Computed values

crystal	space group	case	method	remark	gallium-69 hyperfine parameter along the principal axis of weakest coupling [MHz]	⁶⁹Ga principal hyperfine coupling constant (second largest in magnitude) [MHz]	⁶⁹Ga A-tensor eigenvalue of largest magnitude [MHz]
wurtzite GaN	P63mc	Cr on Ga's site, charge +1, spin 1, about C3v symmetry, nucleus: Ga with 4 N at 1.94 to 1.95 Å, 5.52 Å from the atom with the most spin, mean of 3 alike	HSE06	the isotropic part lacks core polarization	0.85	0.86	1.23